First-principles data

Within rev-vdW-DF2, an ordered monolayer of the phosphonic acid C11H26NO3P (R-PO(OH)2 → RPO3H* + ½ H2, R = 11-aminoundecyl) on bare RuAl(110) (3.99 molecules per nm², 1 per cell) (remark: this kind of calculation missed its lab check; r2SCAN+rVV10's magnetism here may be an artefact) is found to have a monolayer thickness (from the uncoated surface's top atom to the molecules', not counting H) of 13.5 Å.